First-principles data

r²SCAN-D4//PBE0-D3(BJ) predicts that the gas-phase reaction ZnH2 + H2O → ZnH(OH) + H2 (remark: not checked against measurements) has a reaction enthalpy at 298 K of -44.5 kJ/mol.
rev-vdW-DF2//r²SCAN+rVV10 predicts that the reaction SiMe3(NHSiMe3) → hmds* + H* (by N-H scission; SiMe3(NHSiMe3) = hexamethyldisilazane) on clean (111) facet of Cu (0.88 nm² cell) (remark: r2SCAN+rVV10 missed its lab check on barriers; crowded by its periodic images) has an E_a from the adsorbed state of 1.85 eV and an E_TS relative to the separated reactants of 1.21 eV.
B2GP-PLYP-D3(BJ)//ωB97X-D3(BJ) predicts that the gas-phase dissociation Si(GeH3)(OMe)3 → Si(GeH3)(OMe)2 + OCH3 (remark: not checked against measurements) has a bond cleavage energy at 0 K of 5.05 eV.
r²SCAN on HSE06 geometries gives the vacancy–F complex (V_Ge–F_i) in zinc-blende SiGe (an ordered alloy, charge -2, spin 1/2, about Cs symmetry, nucleus: Si with 4 Ge at 2.40 Å, 6.13 Å from the atom with the most spin, mean of 2 alike) (remark: the isotropic part lacks core polarization) an isotropic hyperfine constant a(²⁹Si) of -12.4 MHz and a ²⁹Si dipolar hyperfine coupling T (A∥ = a_iso + 2T) of -1.21 MHz.
HSE06 (relaxed in HSE06) predicts that a peroxide O-O bond arising from self-trapping of holes (net charge +2) in low-density InGaZnO4 glass (ρ = 5.24 g·cm⁻³) (on atoms within a few Å of an O site at the top of the valence band, originally bonded to Ga at 1.81 Å, Zn at 1.93 Å, Zn at 1.95 Å) (remark: a learned potential made the glass; not checked against measurements, and a related check on crystals missed; one site in one model) has an effective correlation energy U of -0.48 eV.
DD-PBE0 gives Cl_O in amorphous In-Ga-Zn-O (In:Ga:Zn = 1:3:2) (at an O site originally bonded to Ga at 1.79 Å, Zn at 1.94 Å, Zn at 2.10 Å, In at 2.41 Å, Fermi level at the conduction band minimum, against ½Cl2 and ½O2) (remark: a learned potential made the glass; not checked against measurements; one site in one model; the ion has left its site, so it's more like an interstitial near a neutral vacancy) a formation energy of the defect in the -1 charge state of 1.56 eV.
LC-ωPBE-D3(BJ)/SMD//B3LYP-D4 gives cleavage of the Si–C bond in Si(CH3)3-CH3, a molecular model of low-k organosilicate glass, by the HF2⁻ ion in water (3 further explicit waters, etchant at 1 mol/L, direct path with no adduct) (remark: this method missed its lab check; B3LYP-D4 and ωB97M-V disagree, so the saddle may be misplaced) an effective activation Gibbs energy at 25 °C (maximum rise above the lowest preceding minimum, reactants included) of 185.4 kJ/mol and a decadic logarithm of the Eyring–Polanyi rate per bond in s⁻¹ at 25 °C with etchant at 1 mol dm⁻³ of -19.7.
DFT-HSE06 gives w-AlN:Dy with Dy at 25% of cation sites (stress-free, one quasi-random Al36Dy12N48 cell) (remark: not checked against measurements) an a-axis lattice parameter of 3.286 Å and a lattice constant c of 5.134 Å.